[r2SCAN+U] Sr2La2MgMnO8 [Pmm2]: largest local spin moment inside an integration sphere = 2.54 Bohr magnetons
[r²SCAN] NiAl2S4 [Imma]: largest local spin moment inside an integration sphere = 1.40 Bohr magnetons